When Na2Hf2O5 (#12) is calculated with r2SCAN, the mean distance from the Hf site to its 5 nearest neighbours is 2.039 Å. We ran r2SCAN on Sr2HfZrO6 (#6) and found that its mean distance from the Hf site to its 5 nearest neighbours is 2.041 Å.